| compound | case | functional | remark | heat of reaction ΔH at 298 K [kJ mol⁻¹] |
|---|---|---|---|---|
| gas-phase reaction Al(CH3CH(CH3)O)(CH3)2 + Si(OH)(OSiH3)3 → Al(CH3)2(OH) + Si(OSiH3)3(OCH(CH3)2) | second reactant: a molecular model of a lone silanol; surface modeled: silica | PBE0-D3(BJ)//ωB97X-D3(BJ) | not checked against measurements | -8.0 |